DFT results

Compound & Space group & Theory & Volume per atom [Å³/atom] \\
\hline
AlSbTeZn & #31 & r2SCAN+rVV10 & 29 \\
ordered Mg$_{0.5}$Cd$_{0.5}$Te & #115 & hybrid DFT (HSE06) & 35 \\
Ru$_{48}$TiW$_{15}$ & #42 & DFT (r2SCAN) & 14 \\
N$_3$ScY$_2$ & #71 & DFT (r2SCAN) & 14 \\